With r2SCAN+rVV10, we obtain for OSnZn [P1] a mean atomic volume of 19.5 Å^3/atom.